Computed values

- YAu2Al2 (#139): HSE06 formation enthalpy -0.8 eV per atom
- ordered In0.75Al0.25P0.5Sb0.5 (#8): LAK (remark: doubtful: it includes the strain energy of another functional's geometry) formation enthalpy -0.3 eV per atom
- ordered Hf0.5Zr0.5Ni2Si2 (#65): LDA (remark: doubtful: it includes the strain energy of another functional's geometry) formation enthalpy -0.9 eV per atom
- MnCoFe6Pt2Ni6 (#8): r²SCAN formation enthalpy -0.1 eV per atom
- Mg3Cd2ZnTe6 (#156): HSE06 formation enthalpy -0.8 eV per atom
- Si3Ge2Sn (#119): AM05 formation enthalpy 0.1 eV per atom
- Ru4PtNi (#156): PET-OMat-S (machine-learned potential) formation enthalpy 0.1 eV per atom
- ordered CuS0.25Te0.75 (#99): rev-vdW-DF2 formation enthalpy -0.1 eV per atom